Computed values

| crystal | system | theory | ΔE$_{mix}$ vs. isostructural 2D BiSbTe$_{3}$ and 2D ScSbTe$_{3}$ [meV/atom] |
|---|---|---|---|
| Bi1 Sb2 Sc1 Te6 | two-dimensional (2D) nanosheet | PBE | 1.735 |